First-principles data

compound & symmetry & theory & remark & top zone-centre optical mode [cm-1] \\
\hline
W$_{3}$Ru$_{4}$Ti & I4/mmm & HISS & without LO-TO splitting & 342 \\